Computed values

Crystal  Space group  System  Method  Result
Y2MnNi4P3  #115  neutral phosphorus monovacancy (VP) (4-fold site), periodic cell with 40 atoms  r2SCAN+rVV10  electronic density of states near the Fermi level (within about 0.4 eV) 0.577 states/eV per atom; near-EF spin polarization 1.21 %; net magnetic moment of the simulation cell (spin only) 15.41 Bohr magnetons; maximum site-projected spin moment 3.714 Bohr magnetons
ScFeIrRh  #216  neutral iridium antisite on the scandium site (IrSc), periodic cell with 32 atoms  N12  electronic density of states near the Fermi level (within about 0.4 eV) 0.995 states/eV per atom; near-EF spin polarization -53.31 %; net magnetic moment of the simulation cell (spin only) 33.93 Bohr magnetons; maximum site-projected spin moment 3.061 Bohr magnetons
Ba3Ga2Si2  #12  indium-on-silicon substitution (InSi), sublattice concentration 1/10  DFT-HSE06  electronic density of states near the Fermi level (within about 0.4 eV) 0.331 states/eV per atom
SnGe3  P3m1  neutral Sn-on-Ge antisite (site 2 of 6), 32-atom cell  DFT-PBEsol  electronic density of states near the Fermi level (within about 0.4 eV) 0.174 states/eV per atom